DFT results

Q: What does r²SCAN+U give for trigonal Sr₂LuMn₂FeO₉ (space group P3̄c1)?
A: The maximum phonon frequency ω_max at the Gamma point (no NAC) is 712 cm-1.